Computed values

crystal & symmetry & case & method & theoretical direct gap E$_{g}$,dir [eV] & experimental value \\
\hline
SiC & Imm2 & 4 GPa & B3LYP & 3.184 & SiC (3C, F-43m) at ambient pressure: smallest direct gap 6.0 eV (298 K) \\